Relaxed structures from a DFT study of Nb on Si's site at the C core of the 90° Shockley partial in SiC (F-43m)

They can include metastable forms and reference structures, such as a clean host or a free molecule. Learned potentials proposed many of the starting structures, and made any amorphous part.

The defect in the dipole's cell (C288NbSi287, charge -1), relaxed in r2SCAN:
576
Lattice="15.0888 -15.1411 0.0158 16.9147 15.1411 -0.0209 0 0 12.3218" pbc="T T T"
C 19.138 -7.867 0.005
Si 15.608 -7.255 0.006
Si 20.909 -7.25 0.005
C 15.647 -5.365 0.008
C 20.934 -5.381 0.016
Si 22.709 -4.786 0.032
Si 6.601 -4.69 0.004
Si 17.437 -4.731 0.009
C 27.864 -2.947 0.006
C 12.196 -2.826 0.002
C 17.539 -2.844 0.012
Si 2.875 -2.191 0.003
Si 14.036 -2.201 0.007
Si 19.337 -2.208 0.011
C 2.616 -0.305 0.026
C 14.29 -0.318 0.009
C 19.546 -0.321 0.013
Si 16.089 0.32 0.002
Si 6.049 0.364 0.013
C 16.273 2.208 0.004
C 21.633 2.184 0.011
C 11.069 2.342 -0.006
Si 18.074 2.844 0.004
Si 12.823 2.891 0.002
C 18.15 4.736 0.002
C 23.526 4.711 0.02
C 12.868 4.755 0.005
Si 25.339 5.332 -0.008
Si 14.631 5.371 0.002
Si 19.945 5.363 0.004
C 9.342 7.237 -0.004
C 14.64 7.247 0.001
C 19.964 7.262 -0.003
Si 11.109 7.841 0.013
Si 16.402 7.886 -0.006
Si 21.753 7.898 -0.003
C 11.092 9.697 0.036
C 16.368 9.771 -0.013
C 21.731 9.798 -0.012
Si 12.838 10.339 0
Si 18.128 10.412 -0.016
C 22.772 -2.916 0.056
Si 10.913 0.497 0.14
Si 23.479 2.788 0.053
Si 24.544 -2.349 0.181
C 25.079 -0.573 0.705
Si 8.812 0.504 1.166
C 9.411 -2.731 1.447
C 26.606 -0.53 1.354
C 13.045 -12.939 1.531
Si 14.806 -12.298 1.54
C 14.734 -10.407 1.542
C 20.029 -10.366 1.53
Si 11.123 -9.809 1.541
Si 16.502 -9.771 1.544
C 11.127 -7.888 1.54
C 16.491 -7.885 1.545
C 21.777 -7.885 1.541
Si 12.928 -7.256 1.544
Si 18.263 -7.248 1.546
C 12.967 -5.354 1.547
C 18.295 -5.368 1.55
C 7.55 -5.291 1.541
Si 9.368 -4.66 1.504
Si 14.774 -4.731 1.549
C 3.827 -2.807 1.548
Si 11.34 -2.154 1.528
C 22.132 -0.381 1.536
Si 18.713 0.319 1.543
Si 30.179 0.306 1.498
C 3.258 2.231 1.528
C 13.645 2.212 1.544
C 8.446 2.317 1.466
Si 26.251 2.717 1.528
Si 15.422 2.845 1.547
Si 4.979 2.906 1.514
Si 10.198 2.943 1.526
C 15.495 4.731 1.543
C 20.832 4.729 1.549
C 26.233 4.666 1.525
C 10.219 4.79 1.539
Si 6.696 5.402 1.509
Si 11.991 5.371 1.543
Si 17.273 5.369 1.542
C 17.291 7.259 1.536
C 22.661 7.268 1.542
Si 13.753 7.861 1.542
Si 19.069 7.897 1.535
C 13.726 9.731 1.541
C 19.043 9.792 1.528
Si 15.469 10.39 1.528
Si 20.82 10.438 1.527
C 15.383 12.274 1.514
Si 17.115 12.931 1.515
C 16.897 14.821 1.511
Si 23.55 -7.3 1.553
Si 7.542 -7.225 1.55
C 23.551 -5.459 1.564
Si 25.309 -4.868 1.62
Si 20.072 -4.749 1.553
C 20.15 -2.868 1.554
C 14.877 -2.839 1.555
Si 26.989 -2.359 1.555
Si 21.926 -2.27 1.567
Si 16.694 -2.204 1.552
Si 5.611 -2.14 1.563
C 5.336 -0.253 1.61
C 11.754 -0.303 1.592
C 16.903 -0.317 1.555
Si 3.479 0.346 1.558
Si 13.498 0.323 1.565
C 24.359 2.107 1.616
C 18.936 2.209 1.551
Si 20.767 2.825 1.554
Si 22.64 5.347 1.561
C 11.994 7.229 1.551
C 25.296 -3.044 1.711
Si 23.902 0.203 1.858
C 9.09 -0.277 2.894
Si 27.432 0.246 2.932
Si 8.602 -2.103 3.02
C 29.305 -0.344 3.001
C 27.242 2.156 3.037
Si 29.027 2.814 3.044
Si 7.575 2.947 3.015
C 7.578 4.8 3.043
Si 14.482 12.908 3.046
C 15.712 -12.925 3.08
Si 17.46 -12.285 3.087
C 12.047 -10.423 3.078
C 17.393 -10.401 3.084
Si 13.83 -9.784 3.081
Si 19.148 -9.758 3.081
C 8.439 -7.88 3.086
C 13.823 -7.888 3.083
C 19.133 -7.887 3.085
Si 15.608 -7.256 3.085
Si 20.898 -7.272 3.083
Si 10.235 -7.231 3.077
C 15.648 -5.367 3.088
C 20.909 -5.416 3.091
C 10.257 -5.301 3.067
Si 22.679 -4.847 3.094
Si 12.083 -4.705 3.087
Si 17.436 -4.733 3.089
Si 6.652 -4.631 3.087
C 22.683 -3.022 3.096
C 27.877 -2.931 3.094
C 12.165 -2.807 3.099
C 17.537 -2.847 3.091
C 6.647 -2.664 3.087
Si 2.87 -2.193 3.081
Si 14.025 -2.194 3.098
Si 19.329 -2.219 3.092
C 2.627 -0.303 3.082
C 14.284 -0.311 3.125
C 19.532 -0.33 3.085
Si 0.825 0.323 3.062
Si 10.863 0.343 3.095
Si 16.087 0.323 3.107
Si 21.334 0.271 3.057
C 11.012 2.232 3.062
C 16.274 2.211 3.09
C 21.644 2.166 3.105
C 5.819 2.353 3.067
Si 12.789 2.846 3.079
Si 18.073 2.847 3.089
C 12.848 4.723 3.082
C 18.151 4.742 3.084
C 23.537 4.69 3.111
Si 25.346 5.329 3.071
Si 9.343 5.394 3.075
Si 14.619 5.354 3.082
Si 19.947 5.371 3.084
C 9.342 7.243 3.085
C 14.634 7.233 3.08
C 19.972 7.276 3.077
Si 11.116 7.828 3.099
Si 16.398 7.88 3.076
Si 21.766 7.918 3.076
C 11.109 9.671 3.122
C 16.367 9.766 3.069
C 21.761 9.84 3.068
Si 12.842 10.339 3.087
Si 18.127 10.409 3.066
C 18.033 12.297 3.056
Si 24.372 -2.356 3.237
Si 6.012 0.504 3.212
Si 23.523 2.758 3.157
C 23.84 -0.519 3.714
Si 8.104 0.511 4.25
C 22.312 -0.496 4.437
C 26.777 -0.389 4.502
C 13.037 -12.94 4.609
Si 14.804 -12.301 4.619
C 14.733 -10.409 4.623
C 20.028 -10.362 4.63
Si 11.147 -9.782 4.619
Si 16.502 -9.773 4.625
C 11.14 -7.871 4.616
C 16.49 -7.886 4.626
C 21.78 -7.88 4.624
Si 18.261 -7.252 4.625
Si 23.551 -7.285 4.639
Si 7.541 -7.226 4.626
Si 12.936 -7.249 4.622
C 12.975 -5.352 4.622
C 18.293 -5.373 4.629
C 23.553 -5.433 4.646
C 7.549 -5.295 4.626
Si 20.069 -4.761 4.629
Si 9.366 -4.662 4.619
Si 14.78 -4.73 4.628
C 20.145 -2.888 4.632
C 3.809 -2.824 4.617
C 14.89 -2.842 4.632
C 9.403 -2.734 4.618
Si 21.921 -2.325 4.62
Si 26.98 -2.285 4.605
Si 16.705 -2.203 4.634
Si 5.576 -2.14 4.624
C 16.935 -0.318 4.638
Si 3.418 0.338 4.643
Si 18.739 0.318 4.628
Si 30.162 0.305 4.558
C 3.251 2.232 4.618
C 13.631 2.216 4.628
C 18.94 2.21 4.628
C 8.435 2.32 4.55
Si 15.417 2.844 4.627
Si 20.767 2.827 4.626
Si 26.339 2.805 4.609
Si 4.975 2.912 4.619
Si 10.192 2.897 4.601
C 15.49 4.73 4.625
C 20.832 4.731 4.624
C 26.278 4.715 4.605
C 10.215 4.76 4.611
Si 6.698 5.402 4.595
Si 11.987 5.355 4.625
Si 17.27 5.367 4.623
Si 22.64 5.353 4.629
C 11.997 7.212 4.631
C 17.289 7.257 4.618
C 22.66 7.272 4.617
Si 13.755 7.853 4.622
Si 19.067 7.894 4.615
C 13.732 9.723 4.617
C 19.038 9.786 4.607
Si 15.471 10.391 4.607
Si 20.814 10.431 4.606
C 15.387 12.28 4.591
Si 17.119 12.932 4.593
C 16.899 14.824 4.577
Si 25.316 -4.842 4.664
C 25.299 -2.993 4.7
Si 11.297 -2.156 4.654
C 5.163 -0.279 4.679
C 11.571 -0.272 4.7
Si 13.432 0.336 4.659
C 24.559 2.145 4.697
Si 25.028 0.249 4.87
C 7.824 -0.282 5.96
C 10.274 -5.325 6.147
C 27.871 -2.934 6.138
Si 8.32 -2.135 6.092
C 19.64 -0.331 6.125
C 29.374 -0.344 6.111
Si 21.518 0.269 6.084
Si 27.578 0.253 6.051
C 21.684 2.171 6.137
C 27.266 2.155 6.141
C 5.871 2.259 6.144
Si 29.039 2.825 6.14
Si 7.585 2.935 6.103
C 7.577 4.79 6.13
Si 25.349 5.337 6.147
C 21.729 9.802 6.147
Si 12.841 10.339 6.149
Si 18.129 10.413 6.148
C 18.036 12.301 6.14
Si 14.484 12.902 6.127
C 15.705 -12.925 6.164
Si 17.453 -12.283 6.169
C 12.052 -10.415 6.161
C 17.393 -10.395 6.166
Si 13.834 -9.779 6.165
Si 19.147 -9.739 6.163
C 8.442 -7.874 6.166
C 13.825 -7.882 6.165
C 19.139 -7.866 6.166
Si 15.611 -7.253 6.167
Si 10.242 -7.238 6.158
Si 20.91 -7.249 6.165
C 15.652 -5.362 6.17
C 20.936 -5.377 6.172
Si 22.711 -4.781 6.186
Si 6.6 -4.688 6.165
Si 12.094 -4.715 6.163
Si 17.442 -4.73 6.171
C 22.77 -2.898 6.187
C 6.525 -2.798 6.162
C 12.199 -2.824 6.165
C 17.551 -2.842 6.173
Si 2.876 -2.19 6.167
Si 14.041 -2.199 6.172
Si 19.355 -2.214 6.17
C 2.616 -0.304 6.19
C 14.296 -0.316 6.175
Si 0.809 0.322 6.16
Si 16.099 0.321 6.171
Si 6.049 0.365 6.176
C 16.275 2.21 6.168
C 11.068 2.342 6.157
Si 18.076 2.844 6.166
Si 23.539 2.779 6.176
Si 12.822 2.892 6.166
C 18.149 4.736 6.164
C 23.542 4.704 6.16
C 12.868 4.754 6.168
Si 9.343 5.385 6.15
Si 14.629 5.371 6.166
Si 19.944 5.362 6.162
C 9.342 7.238 6.16
C 14.64 7.246 6.164
C 19.964 7.262 6.156
Si 11.115 7.829 6.167
Si 16.402 7.887 6.158
Si 21.751 7.902 6.153
C 11.103 9.678 6.177
C 16.369 9.772 6.151
Si 24.55 -2.339 6.277
Si 10.911 0.497 6.304
C 25.095 -0.516 6.605
Si 8.811 0.505 7.329
C 26.604 -0.518 7.421
C 9.412 -2.729 7.608
C 8.445 2.318 7.628
C 13.044 -12.939 7.697
Si 14.805 -12.298 7.705
C 14.735 -10.406 7.705
C 20.029 -10.363 7.692
Si 11.127 -9.805 7.702
Si 16.504 -9.769 7.707
C 11.131 -7.884 7.701
C 16.495 -7.882 7.707
C 21.777 -7.878 7.702
Si 12.931 -7.254 7.706
Si 23.547 -7.289 7.715
Si 7.543 -7.222 7.708
Si 18.268 -7.243 7.708
C 12.972 -5.352 7.709
C 18.305 -5.361 7.711
C 23.548 -5.441 7.725
C 7.551 -5.289 7.701
Si 25.318 -4.883 7.744
Si 9.37 -4.657 7.665
Si 14.78 -4.728 7.711
Si 20.084 -4.736 7.714
C 20.179 -2.853 7.715
C 3.826 -2.807 7.71
C 14.89 -2.836 7.716
Si 26.987 -2.351 7.676
Si 11.341 -2.152 7.69
Si 16.714 -2.201 7.715
Si 21.964 -2.241 7.728
Si 5.61 -2.139 7.725
C 22.209 -0.352 7.686
C 16.952 -0.316 7.706
Si 3.478 0.347 7.721
Si 13.5 0.325 7.727
Si 18.792 0.313 7.694
Si 30.163 0.306 7.668
C 24.374 2.145 7.746
C 3.258 2.233 7.691
C 13.645 2.215 7.707
C 18.958 2.204 7.698
Si 26.26 2.728 7.684
Si 15.423 2.847 7.708
Si 20.789 2.809 7.699
Si 4.979 2.908 7.676
Si 10.197 2.944 7.688
C 15.495 4.733 7.705
C 20.84 4.721 7.696
C 26.241 4.672 7.683
C 10.219 4.791 7.701
Si 6.696 5.407 7.671
Si 11.99 5.373 7.706
Si 17.273 5.369 7.703
Si 22.642 5.359 7.697
C 11.993 7.231 7.713
C 17.291 7.26 7.699
C 22.661 7.276 7.69
Si 13.751 7.864 7.703
Si 19.07 7.896 7.695
C 13.721 9.737 7.698
C 19.042 9.792 7.69
Si 15.466 10.393 7.689
Si 20.82 10.438 7.688
C 15.377 12.277 7.675
Si 17.11 12.932 7.677
C 16.886 14.822 7.673
C 25.317 -3.074 7.775
C 5.335 -0.253 7.772
C 11.755 -0.301 7.754
Si 24.006 0.261 7.827
C 9.09 -0.276 9.055
Si 27.337 0.216 9.139
C 15.71 -12.925 9.244
C 12.04 -10.432 9.24
C 17.395 -10.398 9.246
Si 13.826 -9.788 9.243
Si 19.15 -9.752 9.242
C 8.441 -7.874 9.245
C 13.823 -7.889 9.244
C 19.139 -7.877 9.247
Si 15.61 -7.255 9.247
Si 20.905 -7.255 9.246
Si 10.236 -7.229 9.238
C 15.655 -5.364 9.249
C 10.259 -5.299 9.228
Si 12.085 -4.704 9.247
Si 6.653 -4.631 9.248
C 27.856 -2.924 9.241
C 6.647 -2.664 9.248
Si 2.866 -2.193 9.244
Si 8.602 -2.102 9.181
C 2.621 -0.303 9.244
C 29.269 -0.342 9.163
Si 0.816 0.323 9.227
C 27.212 2.14 9.207
C 11.013 2.234 9.223
C 16.283 2.21 9.245
C 5.82 2.355 9.228
Si 12.789 2.849 9.24
Si 18.085 2.842 9.242
Si 29.01 2.799 9.211
Si 7.575 2.95 9.176
C 12.847 4.727 9.245
C 18.157 4.737 9.24
C 23.526 4.732 9.243
C 7.578 4.803 9.204
Si 25.343 5.338 9.226
Si 9.342 5.399 9.236
Si 14.619 5.358 9.244
Si 19.953 5.365 9.238
C 9.34 7.25 9.244
C 14.632 7.237 9.242
C 19.976 7.272 9.234
Si 16.397 7.882 9.237
Si 21.769 7.917 9.233
C 16.363 9.768 9.23
C 21.762 9.839 9.228
Si 12.832 10.348 9.241
Si 18.124 10.409 9.228
C 18.028 12.298 9.218
Si 14.463 12.914 9.206
Si 17.459 -12.283 9.25
C 20.924 -5.391 9.255
Si 22.691 -4.798 9.265
Si 17.446 -4.727 9.252
C 22.734 -2.946 9.271
C 12.168 -2.806 9.259
C 17.557 -2.841 9.254
Si 24.491 -2.398 9.298
Si 14.031 -2.192 9.257
Si 19.363 -2.208 9.262
C 24.523 -0.595 9.298
C 14.296 -0.31 9.278
C 19.598 -0.323 9.254
Si 10.863 0.345 9.255
Si 16.107 0.322 9.256
Si 21.447 0.276 9.288
C 21.654 2.186 9.261
Si 23.492 2.824 9.265
Si 11.112 7.838 9.259
C 11.097 9.685 9.277
Si 6.013 0.505 9.373
Si 8.104 0.512 10.411
C 26.769 -0.456 10.748
Si 30.131 0.298 10.727
C 8.435 2.321 10.71
C 16.884 14.824 10.74
C 13.025 -12.945 10.773
Si 14.795 -12.305 10.782
C 14.729 -10.412 10.784
C 20.028 -10.36 10.791
Si 11.138 -9.789 10.78
Si 16.5 -9.773 10.786
C 11.137 -7.876 10.777
C 16.491 -7.885 10.787
C 21.78 -7.876 10.785
Si 12.934 -7.252 10.783
Si 23.549 -7.278 10.799
Si 7.542 -7.226 10.788
Si 18.264 -7.246 10.787
C 12.974 -5.354 10.782
C 18.301 -5.366 10.793
C 23.55 -5.426 10.809
C 7.55 -5.295 10.787
Si 25.308 -4.83 10.837
Si 9.366 -4.661 10.78
Si 14.78 -4.731 10.787
Si 20.08 -4.741 10.797
C 20.176 -2.868 10.806
C 3.808 -2.826 10.777
C 14.891 -2.843 10.79
C 9.404 -2.733 10.779
Si 26.987 -2.29 10.791
Si 11.297 -2.155 10.813
Si 16.708 -2.203 10.79
Si 21.968 -2.246 10.826
Si 5.575 -2.141 10.784
C 22.217 -0.413 10.847
C 5.162 -0.279 10.839
C 16.936 -0.318 10.79
Si 3.417 0.338 10.802
Si 13.436 0.336 10.813
Si 18.743 0.317 10.787
C 3.251 2.232 10.779
C 13.634 2.216 10.785
C 18.941 2.21 10.787
C 24.44 2.297 10.806
Si 15.422 2.843 10.783
Si 20.763 2.83 10.792
Si 26.305 2.792 10.767
Si 4.975 2.913 10.779
Si 10.192 2.899 10.761
C 15.493 4.73 10.783
C 20.832 4.734 10.785
C 26.262 4.71 10.767
C 10.215 4.763 10.771
Si 6.698 5.405 10.755
Si 11.985 5.362 10.786
Si 17.274 5.365 10.78
Si 22.637 5.358 10.789
C 11.992 7.224 10.794
C 17.29 7.255 10.776
C 22.66 7.274 10.779
Si 13.751 7.86 10.782
Si 19.069 7.891 10.774
C 13.722 9.73 10.778
C 19.038 9.784 10.767
Si 15.463 10.394 10.769
Si 20.815 10.428 10.767
C 15.372 12.282 10.754
Si 17.108 12.933 10.755
C 25.292 -2.981 10.877
C 11.573 -0.272 10.858
Nb 24.563 0.235 10.979
C 7.824 -0.282 12.12
Si 27.517 0.226 12.244
C 15.704 -12.927 12.323
Si 17.452 -12.284 12.328
C 12.043 -10.423 12.322
C 17.392 -10.396 12.327
Si 13.827 -9.784 12.325
Si 19.146 -9.74 12.324
C 8.438 -7.877 12.329
C 13.821 -7.887 12.325
Si 10.238 -7.242 12.319
C 10.272 -5.328 12.308
Si 12.092 -4.717 12.322
C 6.525 -2.799 12.323
Si 8.32 -2.136 12.252
C 29.357 -0.343 12.292
Si 0.808 0.321 12.317
Si 21.388 0.275 12.313
C 27.232 2.143 12.304
C 5.871 2.259 12.303
Si 29.018 2.813 12.3
Si 7.585 2.935 12.263
C 7.577 4.79 12.289
Si 9.344 5.385 12.309
C 18.034 12.3 12.298
Si 14.473 12.905 12.299
